According to harmonic transition-state theory on RPBE//rev-vdW-DF2, the reaction hfac* → CF3C(O)CC(CF3)O* + H* on Al/Cu-terminated θ-CuAl2(101) (hfac: hexafluoroacetylacetonate) (remark: the surface itself rearranges) has a log10 kf(200 °C) in s⁻¹ of -2.3, a log10 kf(300 °C) in s⁻¹ of 0.4, a log10 kf(400 °C) in s⁻¹ of 2.4 and a log10 of the reverse rate constant in s⁻¹ at 300 °C, per site at unit coverages of 2.6.
At the harmonic transition-state theory on RPBE//rev-vdW-DF2 level, the reaction Ni(iPr-dad)2* → Ni(iPr-dad)* + iPr-dad* on Al-terminated NiAl(100) (iPr-dad: 1,4-diisopropyl-1,4-diazabutadiene) (remark: the path may rise further; only an estimate, as no saddle converged) shows a log10 kf(200 °C) in s⁻¹ of 10.9, a log10 kf(300 °C) in s⁻¹ of 11.2, a log10 kf(400 °C) in s⁻¹ of 11.4, a log10 of the reverse rate constant in s⁻¹ at 300 °C, per site at unit coverages of -28.3 and a log10 of the reaction probability per gas-surface collision at 300 °C of -9.2.
According to harmonic transition-state theory on rev-vdW-DF2, the reaction AlH(CH3)2* → AlH(CH3)* + CH3* on Al-terminated RuAl(100) precovered with 13.0 F per nm² (1.07 nm² cell) (remark: this method missed its lab check on clean surfaces' barriers; the surface itself rearranges; the barrier may be too high, as the path starts above the reactants' lowest state; the saddle has no imaginary mode on a rigid slab; the layer rearranges into a higher form than its reference, and a lower one may exist; the saddle is mainly another motion than the bond's breaking) has a log10 kf(200 °C) in s⁻¹ of -1.9, a log10 kf(300 °C) in s⁻¹ of 0.3 and a log10 kf(400 °C) in s⁻¹ of 1.8.
At the harmonic transition-state theory on r2SCAN+rVV10//rev-vdW-DF2 level, the elementary step HCOOH* → HCOO* + H* on CH2CHCH2-covered Mo(110) with 2.7 preadsorbed CH2CHCH2 per nm² (A = 1.12 nm²) (remark: the same calculation in rev-vdW-DF2 missed its lab check on clean surfaces' barriers; further bonds break past the saddle) shows a log10 kf(200 °C) in s⁻¹ of 10.5, a log10 kf(300 °C) in s⁻¹ of 10.9, a log10 kf(400 °C) in s⁻¹ of 11.3 and a log10 of the reverse rate constant in s⁻¹ at 300 °C, per site at unit coverages of -2.4.
According to harmonic transition-state theory on RPBE//rev-vdW-DF2, the elementary step HCOOH* → COOH* + H* on CO-covered Ru(0001) with 5.9 preadsorbed CO per nm² (A = 1.02 nm²) (remark: the barrier may be too high, as the path starts above the reactants' lowest state; the reactant is unbound in this method, so this means little) has a log10 kf(200 °C) in s⁻¹ of 10.0, a log10 kf(300 °C) in s⁻¹ of 10.5 and a log10 kf(400 °C) in s⁻¹ of 10.9.
At the harmonic transition-state theory on RPBE//rev-vdW-DF2 level, CH3Cl* dissociation to CH3* + Cl* on the (110) face of Al-terminated D0₂₃ (ZrAl3-type) ZrAl3 shows a log10 kf(200 °C) in s⁻¹ of 10.0, a log10 kf(300 °C) in s⁻¹ of 10.6, a log10 kf(400 °C) in s⁻¹ of 11.0, a log10 of the reverse rate constant in s⁻¹ at 300 °C, per site at unit coverages of -6.3 and a log10 of the reaction probability per gas-surface collision at 300 °C of -4.3.
According to harmonic transition-state theory on optB88-vdW//rev-vdW-DF2, the elementary step NH2* → NH* + H* on NH-precovered Ir(111) (7.8 NH/nm²) (A = 1.03 nm²) (remark: the same calculation in rev-vdW-DF2 missed its lab check on clean surfaces' barriers; the layer has a lower arrangement that the search missed; the barrier may be far too high, as the path may not begin at the reactant's lowest pose; the barrier may be too low, as DFT didn't follow the whole path) has a log10 kf(200 °C) in s⁻¹ of -4.5, a log10 kf(300 °C) in s⁻¹ of -1.5, a log10 kf(400 °C) in s⁻¹ of 0.5 and a log10 of the reverse rate constant in s⁻¹ at 300 °C, per site at unit coverages of 2.8.
At the harmonic transition-state theory on optB88-vdW//rev-vdW-DF2 level, the reaction SiCl2F* → SiClF* + Cl* on Mo/Si-terminated tetragonal MoSi2(110) (remark: the same calculation in rev-vdW-DF2 missed its lab check on barriers) shows a log10 kf(200 °C) in s⁻¹ of 12.9, a log10 kf(300 °C) in s⁻¹ of 13.0, a log10 kf(400 °C) in s⁻¹ of 13.0 and a log10 of the reverse rate constant in s⁻¹ at 300 °C, per site at unit coverages of 11.8.
At the harmonic transition-state theory on r2SCAN+rVV10//rev-vdW-DF2 level, CH3C(O)2CHC(C)O* dissociation into CH3C(O)2CHCO* and C* on Rh(100) (remark: the same calculation in rev-vdW-DF2 missed its lab check on barriers) shows a log10 kf(200 °C) in s⁻¹ of 4.3, a log10 kf(300 °C) in s⁻¹ of 6.0, a log10 kf(400 °C) in s⁻¹ of 7.1 and a log10 of the reverse rate constant in s⁻¹ at 300 °C, per site at unit coverages of -5.2.
According to harmonic transition-state theory on RPBE//rev-vdW-DF2, the reaction SiH3CH3* → SiH2CH3* + H* on Si-terminated PtSi(011) (axes b < a < c) precovered with 3.8 CH2CHCH2 per nm² (1.58 nm² cell) (remark: the reactant is unbound in this method, so this means little) has a log10 kf(200 °C) in s⁻¹ of -3.3, a log10 kf(300 °C) in s⁻¹ of -0.8 and a log10 kf(400 °C) in s⁻¹ of 1.0.
According to harmonic transition-state theory on RPBE//rev-vdW-DF2, the reaction SiCl(CH3)3* → SiCl(CH3)2* + CH3* on W(110) (remark: the path may rise further; a lower path, on which other bonds change too, may exist; only an estimate, as no saddle converged; further bonds break past the saddle; the reactant is unbound in this method, so this means little) has a log10 kf(200 °C) in s⁻¹ of 0.6, a log10 kf(300 °C) in s⁻¹ of 2.5 and a log10 kf(400 °C) in s⁻¹ of 3.9.
According to harmonic transition-state theory on r2SCAN+rVV10//rev-vdW-DF2, deligation of acetylacetonate, Al(acac)(CH3)* → Al(CH3)* + acac*, on Al-terminated Ni2Al3(10-11) (acac: acetylacetonate) (remark: the same calculation in rev-vdW-DF2 missed its lab check on barriers; the barrier may be too low, as DFT didn't follow the whole path; DFT didn't follow the whole path) has a log10 kf(200 °C) in s⁻¹ of 2.0, a log10 kf(300 °C) in s⁻¹ of 4.1, a log10 kf(400 °C) in s⁻¹ of 5.5 and a log10 of the reverse rate constant in s⁻¹ at 300 °C, per site at unit coverages of 5.0.
At the harmonic transition-state theory on rev-vdW-DF2 level, WO2Cl2* → WO2Cl* + Cl* on the Si-terminated tetragonal WSi2(112) surface with 4.0 N(CH3)2/nm² preadsorbed (A = 1.24 nm²) (remark: this method missed its lab check on clean surfaces' barriers; the surface itself rearranges; the layer rearranges into a higher form than its reference, and a lower one may exist; the saddle has no imaginary mode on a rigid slab; may be too fast, as any rise to the separated fragments isn't counted) shows a log10 kf(200 °C) in s⁻¹ of 4.1, a log10 kf(300 °C) in s⁻¹ of 5.5 and a log10 kf(400 °C) in s⁻¹ of 6.6.
According to harmonic transition-state theory on r2SCAN+rVV10//rev-vdW-DF2, the reaction Co(acac)3* → Co(CH3C(O)CHC(CH2)O)(acac)2* + H* on Si-terminated CoSi2(111) precovered with 4.0 I per nm² (1.49 nm² cell, acac: acetylacetonate) (remark: the same calculation in rev-vdW-DF2 missed its lab check on clean surfaces' barriers; may be too fast, as any rise to the separated fragments isn't counted) has a log10 kf(200 °C) in s⁻¹ of -3.4, a log10 kf(300 °C) in s⁻¹ of -0.6, a log10 kf(400 °C) in s⁻¹ of 1.3 and a log₁₀ of the reaction probability per gas-surface collision at 300 °C, without blocking by the layer of -10.2.
At the harmonic transition-state theory on optB88-vdW//rev-vdW-DF2 level, the reaction SiCl4* → SiCl3* + Cl* on Si-terminated Mo3Si(110) precovered with 5.9 I per nm² (1.35 nm² cell) (remark: the same calculation in rev-vdW-DF2 missed its lab check on clean surfaces' barriers; the layer rearranges into a higher form than its reference, and a lower one may exist; DFT didn't follow the whole path; may be too fast, as any rise to the separated fragments isn't counted) shows a log10 kf(200 °C) in s⁻¹ of -17.1, a log10 kf(300 °C) in s⁻¹ of -12.1, a log10 kf(400 °C) in s⁻¹ of -8.6 and a log₁₀ of the reaction probability per gas-surface collision at 300 °C, without blocking by the layer of -24.4.
According to harmonic transition-state theory on RPBE//rev-vdW-DF2, the elementary step TiI4* → TiI3* + I* at the Si/Ti-terminated (0001) surface of Ti5Si3 (remark: the program warned about an electronic state; it probably has a faster way to split; no saddle, as the path falls straight to the products; further bonds break past the saddle) has a log10 kf(200 °C) in s⁻¹ of 12.8, a log10 kf(300 °C) in s⁻¹ of 12.7, a log10 kf(400 °C) in s⁻¹ of 12.6 and a log10 of the reverse rate constant in s⁻¹ at 300 °C, per site at unit coverages of -7.9.
At the harmonic transition-state theory on rev-vdW-DF2 level, the reaction HfHCp(NH)* → HfH(Cp)* + NH* on Hf/N-terminated HfN(100) (remark: this method missed its lab check on barriers) shows a log10 kf(200 °C) in s⁻¹ of -12.0, a log10 kf(300 °C) in s⁻¹ of -7.7, a log10 kf(400 °C) in s⁻¹ of -4.6 and a log10 of the reverse rate constant in s⁻¹ at 300 °C, per site at unit coverages of 9.2.
According to harmonic transition-state theory on rev-vdW-DF2, ring-opening reaction of cyclo[CCCHCHCH]* to adsorbed CCHCHCHC over Pt(111) (remark: this method missed its lab check on barriers) has a log10 kf(200 °C) in s⁻¹ of 8.9, a log10 kf(300 °C) in s⁻¹ of 9.6, a log10 kf(400 °C) in s⁻¹ of 10.2 and a base-10 logarithm of the reverse reaction rate constant in s⁻¹ at 300 °C of -2.3.
According to harmonic transition-state theory on rev-vdW-DF2, the reaction Al(CH3)2Cl* → Al(CH3)Cl* + CH3* on Al-terminated γ-TiAl(110) precovered with 17.5 Al per nm² (A = 1.37 nm²) (remark: this method missed its lab check on clean surfaces' barriers; an adsorbed state may be short-lived; the barrier may be too high, as the path starts above the reactants' lowest state; may be too fast, as any rise to the separated fragments isn't counted) has a log10 kf(200 °C) in s⁻¹ of 6.6, a log10 kf(300 °C) in s⁻¹ of 7.6 and a log10 kf(400 °C) in s⁻¹ of 8.2.
At the harmonic transition-state theory on r2SCAN+rVV10//rev-vdW-DF2 level, ZrBr2* + H* → ZrBr* + HBr* at the Si-terminated (021) facet of ZrSi2, Miller indices referred to axes c < a < b (remark: the same calculation in rev-vdW-DF2 missed its lab check on barriers; only an estimate, as no saddle converged) shows a log₁₀(k1/s⁻¹), forward step, per site with θ = 1 for each adsorbed reactant, T = 200 °C of -10.4, a log₁₀(k1/s⁻¹), forward step, per site with θ = 1 for each adsorbed reactant, T = 300 °C of -6.2, a log₁₀(k1/s⁻¹), forward step, per site with θ = 1 for each adsorbed reactant, T = 400 °C of -3.2 and a log10 of the reverse rate constant in s⁻¹ at 300 °C, per site at unit coverages of 12.8.
At the harmonic transition-state theory on RPBE//rev-vdW-DF2 level, the reaction (Cp)* → cyclo[CCHCHCHCH]* + H* on Ni-terminated δ-Ni2Si(100) (axes b < a < c) precovered with 15.3 Si per nm² (1.05 nm² cell) (remark: the surface itself rearranges; the barrier may be too high, as the path starts above the reactants' lowest state) shows a log10 kf(200 °C) in s⁻¹ of 2.0, a log10 kf(300 °C) in s⁻¹ of 4.1 and a log10 kf(400 °C) in s⁻¹ of 5.7.
According to harmonic transition-state theory on RPBE//rev-vdW-DF2, the reaction ScCp2Cl* → Sc(cyclo[CCHCHCHCH])CpCl* + H* on Al/Sc-terminated Al3Sc(111) precovered with 2.5 (Cp) per nm² (A = 2.03 nm²) (remark: an adsorbed state may be short-lived; the surface itself rearranges; may be too fast, as any rise to the separated fragments isn't counted) has a log10 kf(200 °C) in s⁻¹ of -9.5, a log10 kf(300 °C) in s⁻¹ of -5.8 and a log10 kf(400 °C) in s⁻¹ of -3.2.
At the harmonic transition-state theory on RPBE//rev-vdW-DF2 level, the reaction Ni(CH2CHCH2)* → Ni* + CH2CHCH2* on Ni/Si-terminated NiSi(010) (axes b < a < c) (remark: only an estimate, as no saddle converged) shows a log10 kf(200 °C) in s⁻¹ of 6.2, a log10 kf(300 °C) in s⁻¹ of 7.5, a log10 kf(400 °C) in s⁻¹ of 8.3 and a log10 of the reverse rate constant in s⁻¹ at 300 °C, per site at unit coverages of 8.7.
According to harmonic transition-state theory on rev-vdW-DF2, the reaction AlCl3* → AlCl2* + Cl* on Al/Ir-terminated IrAl(110) precovered with 15.6 Ir per nm² (1.02 nm² cell) (remark: this method missed its lab check on clean surfaces' barriers; an adsorbed state may be short-lived; may be too fast, as any rise to the separated fragments isn't counted) has a log10 kf(200 °C) in s⁻¹ of 10.6, a log10 kf(300 °C) in s⁻¹ of 11.0 and a log10 kf(400 °C) in s⁻¹ of 11.2.